DFT results

| crystal | case | functional | remark | result |
|---|---|---|---|---|
| a-SiO2 (4.1 OH/nm²) | band of the Si-O stretch of OH bonded to Si (mixed with the bend of OH bonded to Si; motion of the slab's own bonds; the higher in wavenumber of 2 such; one mode per cell) at the reacting site before the step O-H* + SiMe2(NMe2)2 → O-SiMe(NMe2)2* + CH4, 1.5 nm² cell | r2SCAN+rVV10 | such values missed their lab check in r2SCAN+rVV10; one small patch, and a learned potential made the glass | harmonic wavenumber 1063 cm-1 |
| (OH + H)/Si(100)-(2×1) with one pair on every dimer and all pairs oriented alike along the row | band of the N-C stretch of CH2 bonded to C and N (mixed with the N-C stretch of CH3 bonded to N; the higher in wavenumber of 2 such; 2 modes per cell) at the reacting site after the step O-H* + Hf(NEtMe)4 → O-Hf(NEtMe)3* + HNEtMe, 1.2 nm² cell | r2SCAN+rVV10 | the product may have lower forms | harmonic wavenumber (intensity-weighted mean) 1168 cm-1 |